Computed values

PaErN<sub>2</sub>Se in I4mm, tetragonal by DFT-HSE06 (remark: 4f levels left out) → calculated band gap 2.56 eV